r2SCAN+D3(BJ) gives a strontium atom occupying a calcium lattice site in KCaCl₃ (space group No. 63) (1 in every 6 substituted) (remark: doubtful: it includes the strain energy of another functional's geometry) a substitution energy E_sub of -0.05 eV. r2SCAN+SOC gives the (010) surface of Pd4AuIn (space group C2/m) (5.9 Å film) (remark: doubtful: it includes the strain energy of another functional's geometry) a specific surface energy of 1.58 J/m^2.